## hexagonal NbTaN2 (P-6)
MS0 results
average DOS within approximately ±0.4 eV of the Fermi level: 0.152 states/eV per atom

## hexagonal CuNiY (P-6m2)
MACE-MPA-0 (machine-learned potential) results
modulus of rigidity (Hill average): 27.04 GPa
Hill-averaged Young's modulus: 73.19 GPa
second-order elastic constant C11: 131.8 GPa
second-order elastic constant C12: 90.93 GPa
second-order elastic constant C13: 58.47 GPa
second-order elastic constant C33: 95.83 GPa

## MoPt5 (Cmmm)
DFT-LDA results
average DOS within approximately ±0.2 eV of the Fermi level: 1.113 states/eV per atom

## Heusler MnCo2Sb, at 6 GPa
DFT-LDA results
average DOS within approximately ±0.2 eV of the Fermi level: 1.030 states/eV per atom
mean Fermi speed: 2.307 10⁵ m/s
degree of spin polarisation around EF: -53.62 %
maximum site-projected spin moment: 3.224 μB

## SrCaNI (R3m), on the lattice of SrCaNBr
BLYP+D3(BJ) results
calculated band gap: 2.07 eV

## monoclinic Be4Te3S (Pm)
MACE-MPA-0+D3(BJ) (machine-learned potential) results
modulus of rigidity (Hill average): 21.31 GPa
Hill-averaged Young's modulus: 53.06 GPa
highest Gamma-point phonon wavenumber of the calculated cell: 534.8 1/cm
enthalpy of mixing ΔH_mix from the R-3m end members BeTe and BeS: 40.70 meV per atom
Poisson's ratio from the Hill-averaged bulk and shear moduli: 0.245

## ferroelectric lithium metatantalate (R3c), +4.5% biaxial strain in the (0001) plane, other dimensions held
PET-OMat-S+D3(BJ) (machine-learned potential) results
E_strained − E_unstrained: 33.49 meV per atom
avg. in-plane stress (+ = tension): 9.774 GPa

## trigonal In2Mg2ScBa (P-3m1)
HSE06 hybrid DFT results
average DOS within approximately ±0.2 eV of the Fermi level: 0.526 states/eV per atom
modulus of rigidity (Hill average): 27.14 GPa
Hill-averaged Young's modulus: 65.90 GPa
second-order elastic constant C11: 87.67 GPa
second-order elastic constant C12: 29.13 GPa
second-order elastic constant C13: 13.79 GPa

## rhombohedral SnAu2Br6 (R-3), at 4 GPa
SevenNet-0+D3(BJ) (machine-learned potential) results
remark: without LO-TO splitting
highest optical phonon frequency at Γ: 208 1/cm

## tetragonal Sn3Si7 (I-4m2), at 1.5 GPa
GFN1-xTB (tight binding) results
mean atomic volume: 24.5 A^3/atom

## trigonal TiHf2GeC4 (P3m1)
DFT (PBEsol) results
mean atomic volume: 14.0 A^3/atom

## PbCdSn2Te2Se2 (Pmmm)
r2SCAN meta-GGA results
remark: doubtful: the cell and its end members may not have kept one structure
enthalpy of mixing ΔH_mix from the Pmmm end members PbCdSn2Se4 and PbCdSn2Te4: 40.23 meV per atom

## orthorhombic SiGe (Imm2)
LC-ωPBE results
calculated band gap: 4.82 eV
lab value: Si0.5Ge0.5 (alloy, amorphous): optical gap 1.45 eV (film, hydrogenated a-Si,Ge:H, about 50 at.% Ge, glow discharge, Tauc plot)

## monoclinic GaAlIn2O4 (C2)
MACE-MPA-0 (machine-learned potential) results
remark: without LO-TO splitting
highest optical phonon frequency at Γ: 707 1/cm

## orthorhombic NiIrW2 (Pmm2), -1.5% uniaxial strain along [100]
r2SCAN meta-GGA results
remark: without LO-TO splitting
highest optical phonon frequency at Γ: 229 1/cm

## orthorhombic FeTiNb (Imma)
optB88-vdW results
average DOS within approximately ±0.2 eV of the Fermi level: 1.070 states/eV per atom
degree of spin polarisation around EF: 15.71 %
maximum site-projected spin moment: 1.087 μB